{"compound": "O vacancy with added N near the amorphous SiO₂/amorphous InGaZnO₄ interface (model 2)", "system": "1.8 angstroms inside the SiO₂ (amorphous) from interface 2", "method": "r²SCAN", "remark": "one site in one model; the same calculation in HSE06 missed its lab check", "transition level above valence band of amorphous InGaZnO4 (+2/+1) [eV]": 0.29, "transition level above valence band of amorphous InGaZnO4 (+1/0) [eV]": 0.61, "transition level above valence band of amorphous InGaZnO4 (0/-1) [eV]": 1.36}
{"compound": "interstitial O near the a-HfO₂/a-InGaZnO₄ interface", "system": "depth of 1.4 Å in amorphous InGaZnO₄ from interface 1, 1 O neighbor(s) in charge state +2, 1 Ga and 3 Zn neighbor(s) in charge state -2", "method": "TASK", "remark": "one site in one model; a metastable level in HSE06; the glass itself may hold the carrier; includes a wider rearrangement of the stack; the defect moves or rebonds away from this site; the same calculation in HSE06 missed its lab check", "transition level above valence band of amorphous InGaZnO4 (-1/-2) [eV]": 0.97}
{"compound": "O vacancy in the vicinity of the a-InGaZnO₄/a-Al₂O₃ interface", "system": "2.0 angstroms inside the Al₂O₃ (amorphous) from interface 1", "method": "HISS", "remark": "one site in one model; one charge is only metastable; a lower structure may be missing; the same calculation in HSE06 missed its lab check", "transition level above valence band of amorphous InGaZnO4 (+2/+1) [eV]": 4.22, "transition level above valence band of amorphous InGaZnO4 (+2/0) [eV]": 3.57}